Simulation summary

crystal  space group  case  functional  MLIP-BTE fraction of phonon thermal conductivity arising from intermode tunneling at 300 K [%]  four-phonon scattering fraction for heat-carrying phonons at 300 K (BTE, MLIP) [%]  thermal-conductivity-weighted median phonon mean free path at 300 K from the BTE with a machine-learning interatomic potential [nm]  lattice thermal conductivity along the a axis at 300 K from the Boltzmann transport equation with a machine learning interatomic potential [W/(m K)]  lattice thermal conductivity along the b axis at 300 K from the Boltzmann transport equation with a machine-learning potential [W/(m K)]  lattice thermal conductivity along [001] at 300 K obtained by solving the BTE with MLIP force constants [W/(m K)]
trigonal MgGeTeO6  P312  temperature: 300  Boltzmann equation in PET-MAD, on a structure that the potential relaxed and DFT didn't  2.00  3.5  48.6  15.02  15.02  6.82
orthorhombic BiInSe  Pnma  temperature: 300  Boltzmann equation in PET-MAD, on a structure that the potential relaxed and DFT didn't  2.00  14.0  40.1  2.01  4.53  1.04
triclinic PbBi6O12  P-1  temperature: 300  Boltzmann equation in PET-MAD, on a structure that the potential relaxed and DFT didn't  55.79  13.1  9.9  0.99  1.15  0.88
NiPd3O8  C2/m  temperature: 300  Boltzmann equation in PET-MAD, on a structure that the potential relaxed and DFT didn't  1.00  3.0  66.4  21.94  35.29  24.24